{"formula": "AlH3Cl adsorbed on Ru(0001)", "xc": "rev-vdW-DF2", "net Bader charge on the adsorbate [e]": 0.25, "work function change on adsorption (one adsorbate per 1.02 nm²) [eV]": 0.36, "highest harmonic wavenumber of the adsorbate [cm-1]": 1728}